compound  symmetry  case  method  remark  result
ordered Si$_{1.5}$Ge$_{0.5}$C  No. 25  +0.8% equibiaxial strain in (010)  PBEsol  doubtful: the k-mesh, or the interpolation on it, may be too coarse  maximum distance from Ge to its first-shell neighbors 2.401 Å; ε$_{zz}$ (z normal to the (010) plane) -0.511 %
MoGeSi  Pnma  -  PBEsol  -  maximum distance from Ge to its first-shell neighbors 2.970 Å